Task: estimate the HSE06 on r²SCAN+rVV10 geometries result for the 2D heterojunction of monolayer SnSe₂ and polar α-In₂Se₃-structured monolayer In₂S₃ (cells: 1×1 on 1×1, strained to fit: polar layer, polar-layer dipole: from away (initial) to toward SnSe₂ (final)) (remark: not checked against measurements).
Answer: average ESP shift at SnSe₂ sites relative to polar-layer sites 1.673 V